[optB88-vdW//r2SCAN+rVV10] amorphous Si3N4 with 4.3 NH2 and 4.3 NH per 100 Å² of surface, reaction Mo(CO)6 → Mo(CO)5* + CO at a full inhibitor layer of hexafluoroacetylacetone (enol) (bound by Hhfac + NH2* → C5HO2F6* + NH3; 1.7 per nm²), surface cell area 1.16 nm² (remark: not checked against measurements; its edge-sharing tetrahedra may be unusually reactive; one patch of a glass that a learned potential made; the slab has a lower form): TS energy relative to separated reactants = 1.40 eV, surface reaction barrier starting from the adsorbed state = 2.05 eV, TS energy on the inhibited surface relative to that on the uninhibited surface, each at its best site = 0.97 eV, energy of the adsorbed products relative to the separated reactants = 1.28 eV, reaction energy to the fully separated products, referenced to the separated reactants = 0.99 eV
[PBE0-D3(BJ)//ωB97X-D3(BJ)] gas-phase dissociative electron attachment e⁻ + InMe3(SMe2) → InMe2(SMe2) + CH3⁻ (remark: not checked against measurements): thermochemical onset at 0 K = 2.78 eV
[DFT (r2SCAN)] 4H-silicon carbide, substitutional La on the C site, 4H, C(h) site, q = -1, La off-site after relaxation: closest La···Si contact distance among Si atoms adjacent to La or to its site before relaxation = 2.61 Å, radial force constant for the shortest La–Si contact (counting Si atoms neighbouring La or its unrelaxed site) = 8.9 eV/Å², interatomic distance from La to each of its 2 nearest C among the neighbours of La and of its original site = 2.65 Å, La–C stretching force constant for the 2 nearest C atoms among the neighbors of La and of its initial site = 2.3 eV/Å², distance r(La–Si) for the 2nd to 3rd nearest of the Si atoms adjacent to La or to its site before relaxation = 2.70 Å, spring constant for stretching between lanthanum and each of the 2nd through 3rd closest silicon atoms adjacent to it or to its initial position = 7.2 eV/Å²
[HSE06 on r2SCAN geometries] low-density a-InGaZnO4 (ρ = 5.53 g/cm³), O atom (neighbours Zn at 1.95 Å (which has 4 O), Zn at 2.11 Å (4 O), In at 2.11 Å (6 O), In at 2.13 Å (5 O); 2.34 Å from the defect) at interstitial H (charge -1; as H on metal; nearest metals Zn at 1.6 Å, Zn at 1.7 Å, Zn at 2.9 Å, Zn at 3.1 Å and In at 3.3 Å) (remark: such values missed their lab check; a learned potential made the glass; usually not the lowest form at this charge; the sign means little, as η is near 1): ¹⁷O quadrupolar coupling constant C_Q = -1.91 MHz, EFG tensor asymmetry = 0.88
[PBE0-D3(BJ)/SMD//B3LYP-D4 with no outer waters and a literature proton hydration energy] protolytic equilibrium [SnF2(H2O)] ⇌ [SnF2(OH)]⁻ + H⁺ in aqueous medium (remark: the same calculation in ωB97M-V/SMD missed its lab check; the method's mean absolute error on like measurements is 4.1 log units): pK_a at 25 °C = 6.6
[PBEsol at r2SCAN's lattice] alpha-quartz silica, complex of substitutional P on the Si site and the H interstitial, defect charge 0, C1 point symmetry: bond length r(P–H) in the defect centre = 1.418 Å
[RPBE//rev-vdW-DF2] surface dissociation step CH2OH* + * → CHOH* + H* on Co/Si-terminated CoSi(100) (remark: not checked against measurements): energy of reaction with all species adsorbed separately = 0.32 eV
[RPBE on r2SCAN+rVV10 geometries] one Mo atom on defective free-standing monolayer 1H-MoS2 (a single V_S in the upper face) under 2% biaxial tension (remark: the same calculation in r2SCAN+rVV10 missed its lab check): depth of the deepest binding site below the free-atom energy (positive if bound) = 3.30 eV, energy at the most stable site relative to an adatom on the pristine sheet = -2.28 eV